| formula | system | theory | lowest plasmon energy for the electric field along the most conductive direction or averaged over directions [eV] |
|---|---|---|---|
| orthorhombic IrSi | wavelength: 633, thickness: 10 | r²SCAN, for the best-conducting or the mean polarisation | 23.51 |